Calculated properties

Cs<sub>4</sub>Cu<sub>3</sub>F<sub>10</sub> (20-1) surface (space group C2/m); r²SCAN+U+rVV10; ionisation energy 5.14 eV
Sr<sub>3</sub>Si<sub>4</sub> (space group Immm); DFT (r2SCAN); net magnetization 0.00 μB/atom